Calculations on the (Vac_Al + Ge_Al) complex in zinc-blende aluminum arsenide (F-43m, no. 216) (at the energy minimum of the migration path) with DD-r2SCAN (remark: not checked against measurements) yield a lowest principal value of the elastic dipole (positive if it expands the crystal) (charge -2, Fermi level at the valence band top) of -5.6 eV, a middle principal value of the elastic dipole (positive if it expands the crystal) (charge -2, Fermi level at the valence band top) of -5.3 eV and a highest principal value of the elastic dipole (positive if it expands the crystal) (charge -2, Fermi level at the valence band top) of -4.8 eV.
Calculations on the band of the antisymmetric W-F stretch of F bonded to Ru and W (one mode per cell) at the reacting site after the step WF6 → WF5* + F* on Ru(0001) with 0.25 ML of O in hcp hollows, (2×2) (lateral cell size 1.0 nm²) with PBEsol (remark: the product may have lower forms) yield a mean length of the stretching bonds of 1.972 Å.
Calculations on Hf(MeCp)2(CH3) adsorbed on Hf/N-terminated HfN(100) with r2SCAN+rVV10//rev-vdW-DF2 (remark: the same calculation in rev-vdW-DF2 missed its lab check) yield a formation energy (against Hf(s), CH4(g) and H2(g)) of 11.01 eV.
Calculations on the aqueous-phase Si–N bond cleavage of Si(OSiH3)2(NH2)–NHSiH3 (silicon oxynitride cluster) involving two HF (3 additional explicit water molecules, 1 M preassociated etchant, associative pathway) with LC-ωPBE-D3(BJ)/SMD//B3LYP-D4 (remark: this method missed its lab check; in ωB97M-V/SMD it lies below a neighboring minimum, so is no barrier from that side) yield a Gibbs energy of the third transition state relative to the separated reactants (Si-F forms, 25 °C) of -18.7 kJ/mol and a Gibbs energy of the fourth transition state relative to the separated reactants (Si-N breaks, 25 °C) of -46.9 kJ/mol.
Calculations on a Zn atom (bonded to 4 O; 3.91 Å from the defect) at an O vacancy holding one H (charge +1; as H on metal; the missing O was bonded to 4 Zn; nearest metals Zn at 1.6 Å, Zn at 2.0 Å, Zn at 2.1 Å, Zn at 2.9 Å and Zn at 3.5 Å) in non-crystalline Ga-Zn oxide of metal composition Ga:Zn = 1:5 with LAK on r2SCAN geometries (remark: such values missed their lab check; a learned potential made the glass; the sign means little, as η is near 1) yield a quadrupole coupling C_Q of ⁶⁷Zn of -20.6 MHz.
With r2SCAN + one-dimensional multiphonon theory with HSE06 coupling, we obtain for the (C_Ge + C_Ge) complex in diamond-cubic germanium (net spin moment: 1 μB for charge -1, 0 μB for charge -2) (remark: the spin is unsure; the pair isn't bound at some charges; one charge would lose its carrier to a band; from an extrapolated curve; other routes probably dominate; such values missed their lab check badly, and real capture can be far faster) a direct multiphonon capture cross-section at 300 K (hole capture at charge -2) of 2.3e-20 cm².
With HISS, we obtain for Cl interstitial defect in a low-density amorphous InGaZnO4 network (4.75 g cm⁻³) (site where it sits as a chloride ion in charge state -1, Cl bonded to In at 2.60 Å and Zn at 2.71 Å, EF at the CBM, relative to ½Cl2) (remark: a learned potential made the glass; not checked against measurements; one site in one model) a formation energy (charge -1) of -1.90 eV.
With B3LYP-D4/C-PCM, we obtain for the aqueous SiF3-OSiH3 + H3PO4 reaction (Si–O cleavage, SiO2 cluster model) (microsolvated by 2 extra waters, 1 mol/L etchant, associative route) (remark: this method missed its lab check) a Gibbs energy rise at 25 °C (between the two points that set ωB97M-V's barrier) of 56.7 kJ/mol.